Calculations on gaseous PtH (name: platinum monohydride) with ωB97M-V without VV10//ωB97X-D3(BJ) yield a permanent dipole moment (PDM) of 1.50 D.
With ωB97M-V without VV10//ωB97X-D3(BJ), we obtain for gaseous SeMe(vinyl) (name: methyl(vinyl)selenium) a permanent dipole moment (PDM) of 1.01 D.